Calculated properties

| crystal | space group | method | remark | average distance from Ti to its 12 nearest neighbors [angstrom] |
|---|---|---|---|---|
| orthorhombic Co₁₀TiAl | No. 44 | r2SCAN | doubtful | 2.552 |
| HfTi2Zr6Ag3 | Cmmm | r2SCAN | - | 3.068 |
| triclinic TiNi₂Al₉ | No. 2 | PBEsol | - | 2.769 |